Simulation summary

SnH2Br2 (C2/c) by r2SCAN+D3(BJ) -> volume 23.1 Å³/atom
Ba2Cu2PAs (P-6m2), -3% biaxial strain in the (10-10) plane by r²SCAN -> volume 23.2 Å³/atom